Calculated properties

(010)-oriented BeHgZnTe₃ surface (Imm2), 4.3 Å thick layer | sX-LDA | ionization potential (IP) 5.6 eV
(112̄0)-oriented SrMg₂P₂ surface (P3̄m1), 10.7 Å thick layer | r2SCAN | ionization potential (IP) 4.4 eV
(100)-oriented CdHg₂Zn₂Te₅ surface (I4̄m2), 6.7 Å thick layer | HSE06 | ionization potential (IP) 5.4 eV
(112̄0)-oriented InAuSb₂ surface (P3m1), 6.4 Å thick layer | r2SCAN+D4 | ionization potential (IP) 4.8 eV